First-principles data

formula  symmetry  system  functional  V/N [Å³/atom]
InAl7N4P4  Cm  -  PBE  15.6
Au3Cu3Sb2  Pmm2  -  PET-OMat-S (machine-learned potential)  18.1
TaSbS5  I4mm  -  PBEsol  33.0
Fe3CoNi  Fmm2  -3.6% biaxial strain in the (100) plane  PBEsol  10.8
ZnMg2CdS3Se  Cm  (001) plane strained biaxially by -2.4%  r2SCAN  22.9
Bi2ZnAlCu12  P-6m2  [11-20] axis strained uniaxially by -1.6%  PET-MAD-S 1.6 (machine-learned potential)  13.9
SnZnN2  R3m  (0001) plane strained biaxially by +2%  PBEsol  13.9
Al8Cu4Y  I4/mmm  -  PET-OMat-S (machine-learned potential)  15.3
Ti3ZrSi4  Pm  [100] axis strained uniaxially by -3.6%  PBEsol  15.0
TiZrBa2O6  P4/mmm  space group Pmm2 prior to optimization  r2SCAN  13.8
ZrSiC2  P63mc  -  PBE  13.5
SnGeSi10  Cm  -  GFN1-xTB (tight binding)  22.8
Al4CuPt  Cmmm  -  r2SCAN  16.7
MnCoB2  Pmn21  +1.6% uniaxial strain along [100]  PBE  8.1
Hf2SrBaO6  P4/mmm  -  PBE+D3(BJ)-ATM  14.4
Ga2AlAs2Sb  Imm2  -  PBEsol  24.7